With DFT-HSE06, we obtain for Au substituting for Si (6-fold site) in BaSi4O9 (space group P-6c2) (1 in 8) a unit-cell edge length a of 6.635 angstrom, a c lattice constant of 9.663 angstrom, an average distance from the dopant site to its 6 nearest neighbors of 2.055 angstrom and a relative change in volume per atom of 6.689 %.
With DFT-HSE06, we obtain for the GeHf2Mn3(10-10) surface (space group P63/mmc) (12.8-Å-thick slab) a DOS near E_F (about ±0.2 eV) of 0.513 states/eV per atom, a DOS spin polarization near E_F of -28.90 % and a highest spin moment of any atom of 4.122 μ_B.
With TASK, we obtain for the Al2MnO8W(100) surface (space group Cmmm) (9.3-Å-thick slab) a highest spin moment of any atom of 3.946 μ_B.
With DFT-r2SCAN, we obtain for a neutral calcium-on-copper antisite defect (Ca_Cu) (site 1 of 3) in Ca2Cu4GaSi3 (space group P-4m2) (30-atom host supercell, chemical potentials taken from the elemental phases) (remark: doubtful) a formation energy of 2.09 eV.
Calculations on tellurium at the selenium position (Te_Se) (site 2 of 4) in Cd5MgSe6 (space group R3) (1/12 substitution) with DFT-PBEsol yield a substitution energy E_sub of 0.47 eV.
With optB88-vdW, we obtain for the (100) surface of LaIrZn (space group Pnma) (10.6 Å film) a DOS near E_F (about ±0.2 eV) of 0.580 states/eV per atom.
Calculations on bromine at the oxygen position (Br_O) (next to 1 V) in O7V2Zr (space group Pa-3) (1/28 substitution) with r²SCAN+D3(BJ)-ATM yield a total spin magnetic moment of the cell of 1 μ_B and a highest spin moment of any atom of 0.668 μ_B.
With MS-B86bl, we obtain for the AlPtSr2(11-20) surface (space group R3m) (4.3-Å-thick slab) a work function of 2.40 eV.